Computed values

| Crystal | Method | Magnetic moment per atom [μB per atom] |
|---|---|---|
| arsenopyrite-type RuSbS | hybrid DFT (HSE06) | 0.00 |